DFT results

With harmonic transition-state theory on optB88-vdW//rev-vdW-DF2, we obtain for the decomposition step of surface-bound cyclic CCCH$_2$CH$_2$CCCH$_2$CH to cyclic CCCH$_2$CH$_2$CCCHCH plus adsorbed H on Ru(0001) (remark: the same calculation in rev-vdW-DF2 missed its lab check on barriers) a log10(k$_f$/s⁻¹) at 200 °C of 5.9, a log10(k$_f$/s⁻¹) at 300 °C of 7.2, a log10(k$_f$/s⁻¹) at 400 °C of 8.2 and a log10 k$_b$ (s⁻¹ per site, unit coverages) at 300 °C of 3.9.

With harmonic transition-state theory on rev-vdW-DF2, we obtain for the elementary step Si$_2$H$_6$_ad → 2 SiH$_3$_ad on Mo(110) with an O precoverage of 10.7 × 10¹⁴ atoms/cm² (1.12 nm² cell) (remark: this method missed its lab check on clean surfaces' barriers; the layer rearranges into a higher form than its reference, and a lower one may exist; an adsorbate has partly split; an adsorbed state may be short-lived; it may split as it lands; the layer has a lower arrangement that the search missed) a log10(k$_f$/s⁻¹) at 200 °C of 6.9, a log10(k$_f$/s⁻¹) at 300 °C of 8.0 and a log10(k$_f$/s⁻¹) at 400 °C of 8.7.

Calculations on *Rh(CO) → *Rh + *CO on Rh(211) with harmonic transition-state theory on optB88-vdW//rev-vdW-DF2 (remark: the same calculation in rev-vdW-DF2 missed its lab check on barriers) yield a log10(k$_f$/s⁻¹) at 200 °C of 10.9, a log10(k$_f$/s⁻¹) at 300 °C of 11.3, a log10(k$_f$/s⁻¹) at 400 °C of 11.5 and a log10 k$_b$ (s⁻¹ per site, unit coverages) at 300 °C of 10.5.

With harmonic transition-state theory on optB88-vdW//rev-vdW-DF2, we obtain for the reaction CH3C(O)CHCCHCH* + O* → CH3C(O)CHCCHC* + OH* on Ir(111) (remark: the same calculation in rev-vdW-DF2 missed its lab check on barriers) a log10 of the forward rate constant in s⁻¹ at 200 °C, per site at unit coverages of 0.4, a log10 of the forward rate constant in s⁻¹ at 300 °C, per site at unit coverages of 2.6, a log10 of the forward rate constant in s⁻¹ at 400 °C, per site at unit coverages of 4.2 and a log10 k$_b$ (s⁻¹ per site, unit coverages) at 300 °C of 5.5.

With harmonic transition-state theory on optB88-vdW//rev-vdW-DF2, we obtain for the reaction Mo((CH3)3CN)2(N(CH3)2)* → Mo((CH3)3CN)2* + N(CH3)2* on Si-terminated hexagonal MoSi2(10-11) (remark: the same calculation in rev-vdW-DF2 missed its lab check on barriers) a log10(k$_f$/s⁻¹) at 200 °C of 10.4, a log10(k$_f$/s⁻¹) at 300 °C of 10.9, a log10(k$_f$/s⁻¹) at 400 °C of 11.2 and a log10 k$_b$ (s⁻¹ per site, unit coverages) at 300 °C of 7.4.

With harmonic transition-state theory on rev-vdW-DF2, we obtain for the reaction cyclo[C(C)CCHCHCH]* → cyclo[CCCHCHCH]* + C* on Al/Ni-terminated NiAl(110) (remark: this method missed its lab check on barriers) a log10(k$_f$/s⁻¹) at 200 °C of 3.4, a log10(k$_f$/s⁻¹) at 300 °C of 5.1, a log10(k$_f$/s⁻¹) at 400 °C of 6.3 and a log10 k$_b$ (s⁻¹ per site, unit coverages) at 300 °C of 6.4.

Calculations on the reaction Al(CH3)3Cl* → Al(CH3)2Cl* + CH3* on Al/Co-terminated CoAl(110) with harmonic transition-state theory on RPBE//rev-vdW-DF2 (remark: no saddle, as the path falls straight to the products; further bonds break past the saddle) yield a log10(k$_f$/s⁻¹) at 200 °C of 3.7, a log10(k$_f$/s⁻¹) at 300 °C of 4.8, a log10(k$_f$/s⁻¹) at 400 °C of 5.6 and a log10 k$_b$ (s⁻¹ per site, unit coverages) at 300 °C of -1.7.

With harmonic transition-state theory on RPBE//rev-vdW-DF2, we obtain for the transfer of one bromine atom from adsorbed MoO$_2$NBr to the Mo/N-terminated β-Mo$_2$N(001) surface to leave adsorbed MoO$_2$N a log10(k$_f$/s⁻¹) at 200 °C of 12.2, a log10(k$_f$/s⁻¹) at 300 °C of 12.3, a log10(k$_f$/s⁻¹) at 400 °C of 12.3 and a log10 k$_b$ (s⁻¹ per site, unit coverages) at 300 °C of 9.6.

Calculations on the reaction Ni(CH2CHCH2)2* → Ni(CH2CHCH2)(CH2CCH2)* + H* on Ni-terminated δ-Ni2Si(100) (axes b < a < c) with harmonic transition-state theory on optB88-vdW//rev-vdW-DF2 (remark: the same calculation in rev-vdW-DF2 missed its lab check on barriers) yield a log10(k$_f$/s⁻¹) at 200 °C of 5.2, a log10(k$_f$/s⁻¹) at 300 °C of 6.6, a log10(k$_f$/s⁻¹) at 400 °C of 7.6, a log10 k$_b$ (s⁻¹ per site, unit coverages) at 300 °C of 6.8 and a log10 of the reactive sticking coefficient at 300 °C of 0.0.

With harmonic transition-state theory on RPBE//rev-vdW-DF2, we obtain for Al(C$_2$H$_5$)$_2$F* → Al(C$_2$H$_5$)$_2$* + F* on the Al-terminated Al$_3$Ti(110) surface a log10(k$_f$/s⁻¹) at 200 °C of 8.2, a log10(k$_f$/s⁻¹) at 300 °C of 9.0, a log10(k$_f$/s⁻¹) at 400 °C of 9.6, a log10 k$_b$ (s⁻¹ per site, unit coverages) at 300 °C of 10.3 and a log10 of the reactive sticking coefficient at 300 °C of -5.8.

With harmonic transition-state theory on rev-vdW-DF2, we obtain for the reaction Ti(N(CH3)2)Cl2* → TiCl2* + N(CH3)2* on Al-terminated γ-TiAl(110) (remark: this method missed its lab check on barriers) a log10(k$_f$/s⁻¹) at 200 °C of 3.1, a log10(k$_f$/s⁻¹) at 300 °C of 4.8, a log10(k$_f$/s⁻¹) at 400 °C of 6.0 and a log10 k$_b$ (s⁻¹ per site, unit coverages) at 300 °C of 7.5.

Calculations on the reaction of adsorbed Cp with adsorbed atomic O to form adsorbed cyclo[CCHCHCHCH] and adsorbed OH on Ni(111) with harmonic transition-state theory on r²SCAN+rVV10//rev-vdW-DF2 (remark: the same calculation in rev-vdW-DF2 missed its lab check on barriers) yield a log10 of the forward rate constant in s⁻¹ at 200 °C, per site at unit coverages of 0.2, a log10 of the forward rate constant in s⁻¹ at 300 °C, per site at unit coverages of 2.4, a log10 of the forward rate constant in s⁻¹ at 400 °C, per site at unit coverages of 4.0 and a log10 k$_b$ (s⁻¹ per site, unit coverages) at 300 °C of 8.3.